Relaxed structures from a DFT study of atomic H adsorbed on Co/Si-terminated CoSi(100) precovered with 3.4 CH2CHCH2 per nm²

They can include metastable forms and reference structures, such as a clean host or a free molecule. Learned potentials proposed many of the starting structures, and made any amorphous part.

A slab (C12Co48H21Si48), relaxed in rev-vdW-DF2 with the first 48 atoms held:
129
Lattice="12.4992 0 0 -3.1248 9.3744 0 0 0 22.5" pbc="T T F"
Co 0 2.219 6
Co 6.25 2.219 6
Co 3.125 5.344 6
Co 9.374 5.344 6
Co 0 8.469 6
Co 6.25 8.469 6
Si 0.983 0 6.055
Si 7.232 0 6.055
Si 4.107 3.125 6.055
Si 10.357 3.125 6.055
Si 0.983 6.25 6.055
Si 7.232 6.25 6.055
Si 4.687 0.58 6.874
Si 10.937 0.58 6.874
Co 2.468 1.562 6.929
Co 8.718 1.562 6.929
Si 1.562 3.704 6.874
Si 7.812 3.704 6.874
Co -0.657 4.687 6.929
Co 5.593 4.687 6.929
Si -1.562 6.829 6.874
Si 4.687 6.829 6.874
Co 2.468 7.812 6.929
Co 8.718 7.812 6.929
Co 4.687 2.468 8.21
Co 10.937 2.468 8.21
Co 1.562 5.593 8.21
Co 7.812 5.593 8.21
Co -1.562 8.718 8.21
Co 4.687 8.718 8.21
Si 0.58 1.562 8.264
Si 6.829 1.562 8.264
Si 3.704 4.687 8.264
Si 9.954 4.687 8.264
Si 0.58 7.812 8.264
Si 6.829 7.812 8.264
Co 5.344 0 9.139
Co 11.594 0 9.139
Si 3.125 0.983 9.084
Si 9.374 0.983 9.084
Co 2.219 3.125 9.139
Co 8.469 3.125 9.139
Si 0 4.107 9.084
Si 6.25 4.107 9.084
Co -0.906 6.25 9.139
Co 5.344 6.25 9.139
Si 3.125 7.232 9.084
Si 9.374 7.232 9.084
Co 0.016 2.235 10.417
Co 6.266 2.227 10.425
Co 3.147 5.344 10.409
Co 9.39 5.352 10.414
Co 0.013 8.487 10.423
Co 6.268 8.487 10.406
Si 0.979 -0.001 10.505
Si 7.238 0 10.495
Si 4.105 3.115 10.512
Si 10.353 3.122 10.499
Si 0.985 6.254 10.473
Si 7.234 6.257 10.473
Si 4.7 0.565 11.289
Si 10.937 0.582 11.272
Si 1.604 3.683 11.308
Si 7.841 3.686 11.313
Co -0.651 4.681 11.322
Co 5.589 4.682 11.332
Si 4.702 6.786 11.337
Co 2.48 7.761 11.313
Co 8.719 7.784 11.307
Co 2.476 1.529 11.412
Co 8.723 1.538 11.402
Si -1.563 6.779 11.358
Co 4.718 2.456 12.625
Co 10.948 2.466 12.595
Co 1.624 5.598 12.552
Co 7.866 5.607 12.557
Co -1.552 8.645 12.568
Co 4.724 8.655 12.551
Si 6.867 1.536 12.841
Si 9.965 4.681 12.841
Si 0.579 7.765 12.839
Si 0.608 1.517 12.856
Si 3.727 4.669 12.885
Si 6.863 7.766 12.855
Co 2.26 9.307 13.309
Co 8.516 9.304 13.341
Si 0.102 3.992 13.388
Si 6.349 4.024 13.418
Co 2.203 3.059 13.524
Si 3.262 0.805 13.608
Si 9.525 0.79 13.629
Co 8.45 3.095 13.555
Co -0.797 6.036 13.567
Co 5.438 6.09 13.56
Si 3.188 7.185 13.577
Si 9.394 7.236 13.67
H 11.629 0.209 14.808
C 1.924 2.153 15.443
C 2.699 0.87 15.456
C 8.97 0.988 15.464
C 9.043 2.483 15.477
C 2.57 3.393 15.535
C -1.663 5.944 15.513
C 4.586 6.184 15.517
C -0.35 6.432 15.547
C 5.885 6.708 15.489
C 9.631 6.833 15.54
C 3.341 7.026 15.496
H 7.941 0.632 15.62
H 0.849 2.086 15.646
H 10.042 2.902 15.639
C 7.929 3.329 15.576
H 6.041 7.784 15.576
H 2.073 0.008 15.717
H 3.645 3.387 15.735
H 10.676 4.887 15.74
H -0.166 7.494 15.722
H 4.461 5.148 15.831
H 6.71 6.092 15.845
H 6.964 2.892 15.857
H 2.03 4.275 15.881
H 8.072 4.368 15.877
H 0.459 5.768 15.854
H 8.753 6.359 15.996
H 2.481 6.532 15.966
H 3.49 8.013 15.963
H 3.574 0.91 16.126
H 9.819 7.785 16.058
H 9.66 0.508 16.174

A slab (C12Co48H21Si48), relaxed in rev-vdW-DF2 with the first 48 atoms held:
129
Lattice="12.4992 0 0 -3.1248 9.3744 0 0 0 22.5" pbc="T T F"
Co 0 2.219 6
Co 6.25 2.219 6
Co 3.125 5.344 6
Co 9.374 5.344 6
Co 0 8.469 6
Co 6.25 8.469 6
Si 0.983 0 6.055
Si 7.232 0 6.055
Si 4.107 3.125 6.055
Si 10.357 3.125 6.055
Si 0.983 6.25 6.055
Si 7.232 6.25 6.055
Si 4.687 0.58 6.874
Si 10.937 0.58 6.874
Co 2.468 1.562 6.929
Co 8.718 1.562 6.929
Si 1.562 3.704 6.874
Si 7.812 3.704 6.874
Co -0.657 4.687 6.929
Co 5.593 4.687 6.929
Si -1.562 6.829 6.874
Si 4.687 6.829 6.874
Co 2.468 7.812 6.929
Co 8.718 7.812 6.929
Co 4.687 2.468 8.21
Co 10.937 2.468 8.21
Co 1.562 5.593 8.21
Co 7.812 5.593 8.21
Co -1.562 8.718 8.21
Co 4.687 8.718 8.21
Si 0.58 1.562 8.264
Si 6.829 1.562 8.264
Si 3.704 4.687 8.264
Si 9.954 4.687 8.264
Si 0.58 7.812 8.264
Si 6.829 7.812 8.264
Co 5.344 0 9.139
Co 11.594 0 9.139
Si 3.125 0.983 9.084
Si 9.374 0.983 9.084
Co 2.219 3.125 9.139
Co 8.469 3.125 9.139
Si 0 4.107 9.084
Si 6.25 4.107 9.084
Co -0.906 6.25 9.139
Co 5.344 6.25 9.139
Si 3.125 7.232 9.084
Si 9.374 7.232 9.084
Co 0.016 2.233 10.419
Co 6.267 2.225 10.425
Co 3.145 5.338 10.411
Co 9.391 5.355 10.408
Co 0.014 8.493 10.422
Co 6.267 8.492 10.407
Si 0.981 0.001 10.504
Si 7.236 -0.001 10.504
Si 4.106 3.11 10.509
Si 10.35 3.12 10.503
Si 0.983 6.255 10.47
Si 7.235 6.257 10.476
Si 4.705 0.565 11.294
Si 10.941 0.575 11.279
Si 1.595 3.683 11.307
Si 7.848 3.695 11.31
Co -0.664 4.687 11.318
Co 5.598 4.677 11.318
Si 4.696 6.783 11.326
Co 2.479 7.758 11.309
Co 8.722 7.782 11.308
Co 2.477 1.535 11.415
Co 8.722 1.534 11.424
Si -1.563 6.786 11.356
Co 1.617 5.597 12.544
Co 4.709 2.458 12.627
Co 10.95 2.457 12.597
Co 7.88 5.624 12.563
Co 4.731 8.637 12.556
Co -1.545 8.658 12.569
Si 0.606 1.512 12.847
Si 3.712 4.664 12.849
Si 0.59 7.782 12.833
Si 6.865 7.768 12.849
Si 6.866 1.534 12.865
Si 9.975 4.689 12.885
Co 2.271 9.296 13.318
Si 0.075 4.006 13.386
Si 6.339 4.037 13.394
Co 8.525 9.289 13.352
Co 2.172 3.072 13.53
Co 8.437 3.103 13.522
Si 3.269 0.818 13.614
Si 9.555 0.812 13.643
Co -0.782 6.072 13.554
Co 5.408 6.096 13.555
Si 3.196 7.175 13.605
Si 9.433 7.216 13.675
H 11.57 0.218 14.814
C 8.83 0.902 15.424
C 1.87 2.138 15.429
C 8.117 2.222 15.427
C 2.755 0.934 15.477
C 8.846 3.415 15.521
C -1.554 6.06 15.532
C -0.265 6.607 15.487
C 4.922 6.751 15.461
C 3.43 6.966 15.518
H 8.134 0.076 15.606
H 0.798 1.958 15.569
C 2.366 3.443 15.556
C 5.566 5.501 15.558
C 9.692 6.885 15.559
H 5.544 7.629 15.642
H -0.117 7.68 15.603
H 7.051 2.228 15.682
H 9.921 3.334 15.695
H 2.221 0.045 15.833
H 3.416 3.572 15.826
H 4.997 4.615 15.846
H -1.645 5.014 15.826
H 0.587 5.998 15.791
H 1.701 4.247 15.877
H 8.374 4.325 15.889
H 6.611 5.493 15.876
H 2.894 6.084 15.891
H 8.841 6.371 16.029
H 3.657 1.097 16.091
H 3.142 7.846 16.114
H 9.828 7.858 16.053
H 9.647 0.857 16.164

A slab (C12Co48H21Si48), relaxed in rev-vdW-DF2 with the first 48 atoms held:
129
Lattice="12.4992 0 0 -3.1248 9.3744 0 0 0 22.5" pbc="T T F"
Co 0 2.219 6
Co 6.25 2.219 6
Co 3.125 5.344 6
Co 9.374 5.344 6
Co 0 8.469 6
Co 6.25 8.469 6
Si 0.983 0 6.055
Si 7.232 0 6.055
Si 4.107 3.125 6.055
Si 10.357 3.125 6.055
Si 0.983 6.25 6.055
Si 7.232 6.25 6.055
Si 4.687 0.58 6.874
Si 10.937 0.58 6.874
Co 2.468 1.562 6.929
Co 8.718 1.562 6.929
Si 1.562 3.704 6.874
Si 7.812 3.704 6.874
Co -0.657 4.687 6.929
Co 5.593 4.687 6.929
Si -1.562 6.829 6.874
Si 4.687 6.829 6.874
Co 2.468 7.812 6.929
Co 8.718 7.812 6.929
Co 4.687 2.468 8.21
Co 10.937 2.468 8.21
Co 1.562 5.593 8.21
Co 7.812 5.593 8.21
Co -1.562 8.718 8.21
Co 4.687 8.718 8.21
Si 0.58 1.562 8.264
Si 6.829 1.562 8.264
Si 3.704 4.687 8.264
Si 9.954 4.687 8.264
Si 0.58 7.812 8.264
Si 6.829 7.812 8.264
Co 5.344 0 9.139
Co 11.594 0 9.139
Si 3.125 0.983 9.084
Si 9.374 0.983 9.084
Co 2.219 3.125 9.139
Co 8.469 3.125 9.139
Si 0 4.107 9.084
Si 6.25 4.107 9.084
Co -0.906 6.25 9.139
Co 5.344 6.25 9.139
Si 3.125 7.232 9.084
Si 9.374 7.232 9.084
Co -0.005 2.217 10.433
Co 6.263 2.216 10.419
Co 3.145 5.364 10.417
Co 9.393 5.371 10.417
Co 0.02 8.473 10.416
Co 6.267 8.47 10.417
Si 4.107 3.115 10.483
Si 10.349 3.112 10.495
Si 0.989 6.272 10.486
Si 7.234 6.274 10.483
Si -2.146 9.361 10.505
Si 4.104 9.353 10.499
Si 4.695 0.553 11.341
Si 10.938 0.554 11.346
Co 2.472 1.514 11.324
Co 8.726 1.505 11.326
Si 1.575 3.7 11.261
Si 7.823 3.695 11.259
Co -0.652 4.677 11.318
Co 5.602 4.673 11.313
Si -1.529 6.814 11.328
Si 4.707 6.786 11.345
Co 2.469 7.806 11.373
Co 8.722 7.806 11.375
Co 4.698 2.465 12.574
Co 10.936 2.466 12.629
Co 1.633 5.619 12.564
Co 7.863 5.612 12.561
Co 4.71 8.642 12.595
Co -1.528 8.659 12.607
Si 0.597 1.509 12.838
Si 6.847 1.523 12.817
Si 3.736 4.687 12.817
Si 9.964 4.781 12.757
Si 0.601 7.796 12.882
Si 6.843 7.775 12.863
Co 2.199 3.098 13.315
Co 8.487 3.111 13.317
Si 0.131 4.015 13.4
Si 6.368 3.994 13.406
Co 2.27 9.298 13.524
Co 8.502 9.295 13.522
Si 9.357 0.871 13.56
Si 3.15 0.952 13.57
Co -0.828 6.084 13.557
Co 5.428 6.073 13.575
Si 3.169 7.168 13.673
Si 9.425 7.186 13.681
H 10.097 3.007 13.902
C 5.8 0.519 15.478
C 12.03 0.524 15.475
C 9.487 0.747 15.477
C 3.266 0.814 15.491
C -0.676 5.289 15.501
C 5.596 5.331 15.541
C -1.379 6.518 15.489
C 4.861 6.536 15.499
C 3.359 6.603 15.519
C 9.619 6.612 15.521
C 1.385 9.349 15.497
C 7.63 9.318 15.493
H -0.373 1.609 15.579
H 5.923 1.6 15.583
H 2.91 5.602 15.629
H 9.154 5.62 15.635
H -1.244 4.376 15.721
H 5.058 4.403 15.766
H -0.838 7.421 15.785
H 5.381 7.461 15.763
H 1.258 8.298 15.771
H 7.534 8.267 15.775
H -2.737 9.325 15.827
H 3.516 9.297 15.829
H 8.643 0.227 15.945
H 9.603 1.736 15.945
H 0.356 5.281 15.862
H 6.634 5.357 15.883
H 2.406 0.318 15.956
H 3.416 1.8 15.955
H 2.966 7.272 16.299
H 9.247 7.286 16.306

A slab (C12Co48H21Si48), relaxed in rev-vdW-DF2 with the first 48 atoms held:
129
Lattice="12.4992 0 0 -3.1248 9.3744 0 0 0 22.5" pbc="T T F"
Co 0 2.219 6
Co 6.25 2.219 6
Co 3.125 5.344 6
Co 9.374 5.344 6
Co 0 8.469 6
Co 6.25 8.469 6
Si 0.983 0 6.055
Si 7.232 0 6.055
Si 4.107 3.125 6.055
Si 10.357 3.125 6.055
Si 0.983 6.25 6.055
Si 7.232 6.25 6.055
Si 4.687 0.58 6.874
Si 10.937 0.58 6.874
Co 2.468 1.562 6.929
Co 8.718 1.562 6.929
Si 1.562 3.704 6.874
Si 7.812 3.704 6.874
Co -0.657 4.687 6.929
Co 5.593 4.687 6.929
Si -1.562 6.829 6.874
Si 4.687 6.829 6.874
Co 2.468 7.812 6.929
Co 8.718 7.812 6.929
Co 4.687 2.468 8.21
Co 10.937 2.468 8.21
Co 1.562 5.593 8.21
Co 7.812 5.593 8.21
Co -1.562 8.718 8.21
Co 4.687 8.718 8.21
Si 0.58 1.562 8.264
Si 6.829 1.562 8.264
Si 3.704 4.687 8.264
Si 9.954 4.687 8.264
Si 0.58 7.812 8.264
Si 6.829 7.812 8.264
Co 5.344 0 9.139
Co 11.594 0 9.139
Si 3.125 0.983 9.084
Si 9.374 0.983 9.084
Co 2.219 3.125 9.139
Co 8.469 3.125 9.139
Si 0 4.107 9.084
Si 6.25 4.107 9.084
Co -0.906 6.25 9.139
Co 5.344 6.25 9.139
Si 3.125 7.232 9.084
Si 9.374 7.232 9.084
Co 0.004 2.225 10.433
Co 6.269 2.229 10.424
Co 3.144 5.342 10.409
Co 9.393 5.342 10.411
Co 0.019 8.487 10.414
Co 6.269 8.489 10.42
Si 0.985 0.007 10.497
Si 7.235 0.006 10.496
Si 4.105 3.118 10.503
Si 10.35 3.111 10.52
Si 0.987 6.255 10.465
Si 7.235 6.256 10.465
Si 4.694 0.575 11.281
Si 10.948 0.573 11.29
Si 1.589 3.685 11.308
Si 7.844 3.683 11.316
Co -0.664 4.683 11.334
Co 5.591 4.688 11.322
Si -1.542 6.803 11.323
Si 4.695 6.791 11.333
Co 2.478 7.771 11.302
Co 8.731 7.763 11.308
Co 2.476 1.544 11.395
Co 8.73 1.541 11.424
Co 1.615 5.607 12.544
Co 4.712 2.472 12.616
Co 7.854 5.603 12.551
Co -1.536 8.667 12.557
Co 4.709 8.66 12.555
Co 10.964 2.464 12.675
Si 6.871 1.55 12.85
Si 3.71 4.685 12.835
Si 9.957 4.756 12.81
Si 0.596 7.785 12.831
Si 6.839 7.751 12.826
Si 0.628 1.534 12.865
Co 2.25 9.333 13.299
Co 8.507 9.309 13.305
Si 0.111 4.038 13.415
Si 6.317 4.03 13.396
Si 9.496 0.73 13.591
Si 3.248 0.828 13.606
Co 2.207 3.092 13.552
Co 8.439 3.131 13.578
Co -0.816 6.099 13.55
Co 5.413 6.08 13.567
Si 3.163 7.208 13.573
Si 9.432 7.209 13.585
H 10.079 2.892 13.949
C 8.071 2.096 15.407
C 2.847 1.012 15.49
C 9.057 0.974 15.46
H 7.015 1.81 15.478
C 2.856 2.509 15.474
C -1.678 6.12 15.495
C 4.5 6.092 15.5
C 5.829 6.535 15.539
C -0.395 6.684 15.494
C 9.558 6.937 15.492
C 3.309 7.008 15.49
H 3.836 2.975 15.612
C 1.711 3.316 15.576
C 8.41 3.441 15.632
H -0.277 7.762 15.608
H 1.852 0.604 15.725
H 4.297 5.046 15.744
H 6.047 7.594 15.683
H 10.725 5.071 15.781
H 0.445 6.084 15.843
H 8.642 0.071 15.926
H 0.762 2.851 15.869
H 7.636 4.145 15.941
H 1.825 4.36 15.873
H 6.609 5.86 15.89
H 8.697 6.392 15.898
H 9.982 1.262 15.987
H 9.41 3.672 16.007
H 2.425 6.57 15.969
H 9.67 7.892 16.029
H 3.522 7.984 15.954
H 3.606 0.573 16.157

A slab (C12Co48H21Si48), relaxed in rev-vdW-DF2 with the first 48 atoms held:
129
Lattice="12.4992 0 0 -3.1248 9.3744 0 0 0 22.5" pbc="T T F"
Co 0 2.219 6
Co 6.25 2.219 6
Co 3.125 5.344 6
Co 9.374 5.344 6
Co 0 8.469 6
Co 6.25 8.469 6
Si 0.983 0 6.055
Si 7.232 0 6.055
Si 4.107 3.125 6.055
Si 10.357 3.125 6.055
Si 0.983 6.25 6.055
Si 7.232 6.25 6.055
Si 4.687 0.58 6.874
Si 10.937 0.58 6.874
Co 2.468 1.562 6.929
Co 8.718 1.562 6.929
Si 1.562 3.704 6.874
Si 7.812 3.704 6.874
Co -0.657 4.687 6.929
Co 5.593 4.687 6.929
Si -1.562 6.829 6.874
Si 4.687 6.829 6.874
Co 2.468 7.812 6.929
Co 8.718 7.812 6.929
Co 4.687 2.468 8.21
Co 10.937 2.468 8.21
Co 1.562 5.593 8.21
Co 7.812 5.593 8.21
Co -1.562 8.718 8.21
Co 4.687 8.718 8.21
Si 0.58 1.562 8.264
Si 6.829 1.562 8.264
Si 3.704 4.687 8.264
Si 9.954 4.687 8.264
Si 0.58 7.812 8.264
Si 6.829 7.812 8.264
Co 5.344 0 9.139
Co 11.594 0 9.139
Si 3.125 0.983 9.084
Si 9.374 0.983 9.084
Co 2.219 3.125 9.139
Co 8.469 3.125 9.139
Si 0 4.107 9.084
Si 6.25 4.107 9.084
Co -0.906 6.25 9.139
Co 5.344 6.25 9.139
Si 3.125 7.232 9.084
Si 9.374 7.232 9.084
Co 0.018 2.245 10.42
Co 6.27 2.232 10.411
Co 3.123 5.349 10.439
Co 9.394 5.352 10.425
Co 0.017 8.464 10.412
Co 6.268 8.467 10.407
Si 0.983 0.007 10.466
Si 7.234 0.003 10.465
Si 4.113 3.124 10.491
Si 10.362 3.136 10.497
Si 0.974 6.242 10.522
Si 7.232 6.244 10.5
Si 4.702 0.538 11.33
Si 10.945 0.543 11.337
Co 2.479 1.512 11.301
Co 8.728 1.518 11.302
Si 1.579 3.693 11.29
Si 7.82 3.697 11.281
Si -1.536 6.82 11.31
Si 4.712 6.807 11.306
Co 2.461 7.8 11.346
Co 8.712 7.813 11.321
Co -0.631 4.678 11.431
Co 5.611 4.665 11.374
Co 4.716 2.409 12.55
Co 4.742 8.729 12.54
Co 10.954 2.418 12.553
Co 7.824 5.594 12.615
Co -1.524 8.74 12.55
Co 1.598 5.574 12.716
Si 0.583 1.519 12.834
Si 6.843 1.528 12.827
Si 3.786 4.622 12.829
Si 0.572 7.835 12.847
Si 6.833 7.803 12.841
Si 9.98 4.664 12.857
Co 2.261 3.054 13.303
Co 8.492 3.072 13.3
Si 3.226 7.168 13.428
Si 9.441 7.152 13.397
Co -0.969 6.234 13.534
Co 5.309 6.204 13.542
Co 2.304 9.224 13.55
Si 3.182 0.946 13.577
Si 9.418 0.954 13.572
Si 0.125 3.906 13.59
Si 6.369 3.948 13.605
Co 8.539 9.205 13.564
H 1.879 5.956 14.173
C -1.248 5.274 15.419
C 12.084 0.264 15.542
C 5.866 0.464 15.481
C 3.319 0.724 15.491
C 9.563 0.75 15.489
C -0.349 4.077 15.454
C 5.955 4.126 15.487
C 5.936 5.622 15.47
C 7.626 9.205 15.496
C 1.456 9.28 15.502
H 5.991 1.543 15.581
H 10.183 5.091 15.582
H 6.903 6.108 15.631
C 4.769 6.403 15.553
C -0.755 6.58 15.557
H -0.188 1.32 15.698
H 4.967 3.7 15.718
H 7.417 8.158 15.732
H -0.856 3.182 15.835
H 3.83 5.911 15.836
H 0.3 6.698 15.811
H 1.362 8.24 15.817
H 3.58 9.24 15.835
H 2.461 0.194 15.921
H -1.409 7.381 15.904
H 4.856 7.446 15.868
H -2.769 8.951 15.888
H 8.678 0.31 15.966
H 3.439 1.693 16.001
H 9.777 1.723 15.959
H 0.566 4.258 16.042
H 6.719 3.701 16.158

A slab (C12Co48H21Si48), relaxed in rev-vdW-DF2 with the first 48 atoms held:
129
Lattice="12.4992 0 0 -3.1248 9.3744 0 0 0 22.5" pbc="T T F"
Co 0 2.219 6
Co 6.25 2.219 6
Co 3.125 5.344 6
Co 9.374 5.344 6
Co 0 8.469 6
Co 6.25 8.469 6
Si 0.983 0 6.055
Si 7.232 0 6.055
Si 4.107 3.125 6.055
Si 10.357 3.125 6.055
Si 0.983 6.25 6.055
Si 7.232 6.25 6.055
Si 4.687 0.58 6.874
Si 10.937 0.58 6.874
Co 2.468 1.562 6.929
Co 8.718 1.562 6.929
Si 1.562 3.704 6.874
Si 7.812 3.704 6.874
Co -0.657 4.687 6.929
Co 5.593 4.687 6.929
Si -1.562 6.829 6.874
Si 4.687 6.829 6.874
Co 2.468 7.812 6.929
Co 8.718 7.812 6.929
Co 4.687 2.468 8.21
Co 10.937 2.468 8.21
Co 1.562 5.593 8.21
Co 7.812 5.593 8.21
Co -1.562 8.718 8.21
Co 4.687 8.718 8.21
Si 0.58 1.562 8.264
Si 6.829 1.562 8.264
Si 3.704 4.687 8.264
Si 9.954 4.687 8.264
Si 0.58 7.812 8.264
Si 6.829 7.812 8.264
Co 5.344 0 9.139
Co 11.594 0 9.139
Si 3.125 0.983 9.084
Si 9.374 0.983 9.084
Co 2.219 3.125 9.139
Co 8.469 3.125 9.139
Si 0 4.107 9.084
Si 6.25 4.107 9.084
Co -0.906 6.25 9.139
Co 5.344 6.25 9.139
Si 3.125 7.232 9.084
Si 9.374 7.232 9.084
Co 0.022 2.228 10.416
Co 6.253 2.231 10.417
Co 9.394 5.349 10.402
Co 3.154 5.365 10.419
Co 0.002 8.488 10.437
Co 6.261 8.459 10.411
Si 4.106 3.125 10.507
Si 10.359 3.127 10.476
Si 7.229 6.235 10.49
Si 0.989 6.278 10.478
Si -2.142 9.364 10.518
Si 4.096 9.362 10.489
Si 4.697 0.561 11.33
Si 10.943 0.563 11.271
Co 8.736 1.507 11.287
Si 1.603 3.707 11.292
Si 7.823 3.661 11.286
Co -0.662 4.696 11.303
Si -1.557 6.801 11.349
Si 4.712 6.798 11.319
Co 8.728 7.761 11.322
Co 2.465 1.542 11.414
Co 5.608 4.654 11.389
Co 2.468 7.793 11.388
Co 1.62 5.609 12.545
Co 4.697 2.455 12.593
Co 10.988 2.485 12.578
Co 7.859 5.533 12.558
Co -1.558 8.654 12.648
Co 4.721 8.698 12.567
Si 0.6 1.605 12.777
Si 6.839 1.553 12.838
Si 9.982 4.678 12.823
Si 6.863 7.795 12.814
Si 3.736 4.659 12.867
Si 0.591 7.779 12.891
Co 8.534 3.012 13.339
Si 9.475 0.899 13.436
Si 0.092 4.056 13.372
Co 8.483 9.363 13.35
Co 2.167 3.105 13.524
Co 5.436 6.17 13.467
Co 2.277 9.307 13.478
Si 3.26 0.87 13.634
Si 6.408 3.957 13.613
Co -0.836 6.071 13.577
Si 3.274 7.115 13.608
Si 9.348 7.114 13.581
H -2.439 9.115 13.937
C 5.999 0.395 15.417
C 1.788 2.225 15.401
C 5.934 6.744 15.398
H 7.087 0.351 15.518
C 2.633 0.991 15.466
C 2.378 3.491 15.54
C 6.161 4.191 15.523
C 5.374 5.46 15.474
C -1.828 5.874 15.456
C 9.482 6.785 15.479
H 7.005 6.875 15.514
C 2.743 7.234 15.459
C 2.116 8.59 15.45
H 0.71 2.113 15.567
H 10.475 4.81 15.617
C -0.521 6.35 15.599
H 4.32 5.373 15.736
H 2.022 6.448 15.698
H 5.351 7.619 15.682
H 2.069 0.101 15.777
H 5.549 1.331 15.751
H 3.433 3.536 15.817
H 1.086 8.657 15.793
H 1.782 4.346 15.857
H 8.609 6.287 15.915
H -0.375 7.4 15.853
H 5.618 3.368 16.007
H 7.148 4.302 15.999
H 0.252 5.671 15.956
H 9.678 7.716 16.033
H 3.476 1.139 16.16
H 3.575 7.175 16.174

A slab (C12Co48H20Si48), relaxed in rev-vdW-DF2 with the first 48 atoms held:
128
Lattice="12.4992 0 0 -3.1248 9.3744 0 0 0 22.5" pbc="T T F"
Co 0 2.219 6
Co 6.25 2.219 6
Co 3.125 5.344 6
Co 9.374 5.344 6
Co 0 8.469 6
Co 6.25 8.469 6
Si 0.983 0 6.055
Si 7.232 0 6.055
Si 4.107 3.125 6.055
Si 10.357 3.125 6.055
Si 0.983 6.25 6.055
Si 7.232 6.25 6.055
Si 4.687 0.58 6.874
Si 10.937 0.58 6.874
Co 2.468 1.562 6.929
Co 8.718 1.562 6.929
Si 1.562 3.704 6.874
Si 7.812 3.704 6.874
Co -0.657 4.687 6.929
Co 5.593 4.687 6.929
Si -1.562 6.829 6.874
Si 4.687 6.829 6.874
Co 2.468 7.812 6.929
Co 8.718 7.812 6.929
Co 4.687 2.468 8.21
Co 10.937 2.468 8.21
Co 1.562 5.593 8.21
Co 7.812 5.593 8.21
Co -1.562 8.718 8.21
Co 4.687 8.718 8.21
Si 0.58 1.562 8.264
Si 6.829 1.562 8.264
Si 3.704 4.687 8.264
Si 9.954 4.687 8.264
Si 0.58 7.812 8.264
Si 6.829 7.812 8.264
Co 5.344 0 9.139
Co 11.594 0 9.139
Si 3.125 0.983 9.084
Si 9.374 0.983 9.084
Co 2.219 3.125 9.139
Co 8.469 3.125 9.139
Si 0 4.107 9.084
Si 6.25 4.107 9.084
Co -0.906 6.25 9.139
Co 5.344 6.25 9.139
Si 3.125 7.232 9.084
Si 9.374 7.232 9.084
Co 0.013 2.218 10.416
Co 6.262 2.218 10.416
Co 3.146 5.368 10.419
Co 9.396 5.368 10.418
Co 0.018 8.472 10.417
Co 6.268 8.472 10.417
Si 4.107 3.117 10.482
Si 10.357 3.117 10.481
Si 0.987 6.271 10.489
Si 7.237 6.271 10.489
Si -2.144 9.355 10.501
Si 4.106 9.355 10.501
Si 4.694 0.553 11.34
Si 10.944 0.553 11.34
Co 2.472 1.512 11.323
Co 8.722 1.512 11.323
Si 1.575 3.7 11.263
Si 7.825 3.7 11.264
Co -0.649 4.679 11.311
Co 5.601 4.679 11.311
Si -1.541 6.795 11.349
Si 4.709 6.795 11.349
Co 2.47 7.804 11.374
Co 8.72 7.804 11.375
Co 4.692 2.465 12.57
Co 10.941 2.465 12.57
Co 1.631 5.616 12.567
Co 7.88 5.616 12.567
Co -1.532 8.657 12.601
Co 4.717 8.657 12.601
Si 0.588 1.515 12.819
Si 6.837 1.515 12.819
Si 3.736 4.685 12.819
Si 9.985 4.685 12.819
Si 0.594 7.793 12.872
Si 6.843 7.793 12.872
Co 2.197 3.097 13.315
Co 8.446 3.097 13.315
Si 0.111 4.001 13.402
Si 6.361 4.001 13.402
Co 2.266 9.291 13.523
Co 8.516 9.292 13.523
Si 9.398 0.95 13.566
Si 3.149 0.951 13.567
Co -0.818 6.083 13.572
Co 5.432 6.083 13.573
Si 3.175 7.167 13.673
Si 9.424 7.167 13.672
C 5.809 0.517 15.472
C 12.058 0.518 15.472
C 3.277 0.827 15.489
C 9.525 0.831 15.487
C -0.631 5.363 15.543
C 5.619 5.361 15.544
C -1.382 6.557 15.498
C 3.367 6.606 15.521
C 4.869 6.556 15.498
C 9.615 6.604 15.519
C 1.391 9.355 15.495
C 7.639 9.357 15.494
H -0.311 1.599 15.571
H 5.939 1.599 15.572
H 2.93 5.601 15.632
H 9.179 5.598 15.628
H -0.875 7.493 15.749
H 5.379 7.491 15.75
H -1.155 4.43 15.781
H 5.095 4.428 15.782
H 1.259 8.306 15.774
H 7.505 8.308 15.774
H -2.727 9.293 15.825
H 3.524 9.293 15.823
H 3.438 1.819 15.938
H 9.689 1.823 15.935
H 0.409 5.403 15.875
H 6.66 5.401 15.873
H 2.418 0.345 15.971
H 8.666 0.351 15.972
H 2.967 7.272 16.3
H 9.212 7.267 16.3
